First-principles data

## Mo(110) surface with a 1/2 ML (2×1) oxygen overlayer in threefold sites, Cl atom (bonded to 3 Mo of the surface) of reacted TaCl5 (split into Cl4Ta (on Mo and O) and Cl (on Mo)), surface concentration Γ = 0.89 nm⁻²
r2SCAN+rVV10 results
remark: other products may be lower
d_min(Cl_ads–Mo_surf): 2.48 Å
Cl-Mo bond length to surface (max): 2.59 Å
Δz above the uppermost heavy atom of the adsorbate-free surface: 0.8 Å